Task: estimate the r²SCAN+rVV10 result for BaGeTeO6 (space group P312).
Answer: mass density 5.51 g/cm3, decomposition energy ΔEd (compound minus competing phases) -51 meV atom⁻¹ and E_coh per atom 4.90 eV/atom

Q: What does r²SCAN+rVV10 give for orthorhombic TlCo2Th2 (space group Pmmn)?
A: The mass density is 12.31 g/cm3, the E_coh per atom is 5.20 eV/atom and the density of states at the Fermi energy is 0.634 per eV per atom.

Task: estimate the r²SCAN+rVV10 result for rhombohedral SnLi2PoO6 (space group R3).
Answer: mass density 6.67 g/cm3, decomposition energy ΔEd (compound minus competing phases) 40 meV atom⁻¹ and E_coh per atom 4.21 eV/atom

Task: estimate the PBEsol result for tetragonal Au2PdLu (space group P4/mmm).
Answer: mass density 15.72 g/cm3 and density of states at the Fermi energy 0.53 per eV per atom

Task: estimate the r²SCAN+rVV10 result for monoclinic AlGaO3 (space group C2/m).
Answer: mass density 4.83 g/cm3 and E_coh per atom 5.79 eV/atom

Q: What does r2SCAN give for rhombohedral NaBaScB2O6 (space group R-3)?
A: The mass density is 3.90 g/cm3, the decomposition energy ΔEd (compound minus competing phases) is -22 meV atom⁻¹ and the E_coh per atom is 6.34 eV/atom.

Q: What does r2SCAN give for tetragonal AuHf2 (space group I4/mmm)?
A: The mass density is 15.11 g/cm3, the decomposition energy ΔEd (compound minus competing phases) is -70 meV atom⁻¹, the E_coh per atom is 5.84 eV/atom and the density of states at the Fermi energy is 0.28 per eV per atom.

Task: estimate the r2SCAN result for spinel MgSc2Se4 (space group Fd-3m).
Answer: mass density 4.09 g/cm3, decomposition energy ΔEd (compound minus competing phases) -6 meV atom⁻¹ and E_coh per atom 4.67 eV/atom

Task: estimate the r2SCAN result for tetragonal PdLu (space group P4/nmm).
Answer: mass density 10.84 g/cm3, E_coh per atom 4.98 eV/atom and density of states at the Fermi energy 0.622 per eV per atom

Q: What does r2SCAN give for orthorhombic TaCdF7 (space group Imma)?
A: The mass density is 4.24 g/cm3, the decomposition energy ΔEd (compound minus competing phases) is 43 meV atom⁻¹ and the E_coh per atom is 4.81 eV/atom.

Q: What does r²SCAN+rVV10 give for Pb2PdBr6 (space group P21/c)?
A: The mass density is 6.41 g/cm3, the decomposition energy ΔEd (compound minus competing phases) is 25 meV atom⁻¹ and the E_coh per atom is 2.98 eV/atom.

Q: What does r2SCAN give for double perovskite MgPb2TeO6 (space group R-3)?
A: The mass density is 8.61 g/cm3, the decomposition energy ΔEd (compound minus competing phases) is 2 meV atom⁻¹ and the E_coh per atom is 4.28 eV/atom.

Experimentally, KMgCl3 (Pnma) has a density of 2.34 g/cm³ (orthorhombic perovskite, single crystal, direct density measurement).
Task: estimate the r²SCAN+rVV10 result for KMgCl3 (space group Pnma).
Answer: mass density 2.27 g/cm3, decomposition energy ΔEd (compound minus competing phases) 23 meV atom⁻¹ and E_coh per atom 3.60 eV/atom

In the lab, AgCl (Fm-3m) shows a cohesive energy of 533.3 kJ/mol (enthalpy of atomisation at 298 K). In the lab, AgCl (cerargyrite, NaCl type, Fm-3m) shows a density of 5.5 g/cm³.
Q: What does r²SCAN+rVV10 give for hexagonal AgCl (space group P6_3/mmc)?
A: The mass density is 5.66 g/cm3, the decomposition energy ΔEd (compound minus competing phases) is 9 meV atom⁻¹ and the E_coh per atom is 2.91 eV/atom.

Q: What does r2SCAN give for orthorhombic Ca2BaSb2 (space group Pnma)?
A: The mass density is 4.22 g/cm3, the decomposition energy ΔEd (compound minus competing phases) is 103 meV atom⁻¹ and the E_coh per atom is 3.45 eV/atom.

Task: estimate the r²SCAN+rVV10 result for SrCaMgAs2 (space group Cmc21).
Answer: mass density 3.82 g/cm3, decomposition energy ΔEd (compound minus competing phases) -24 meV atom⁻¹ and E_coh per atom 3.72 eV/atom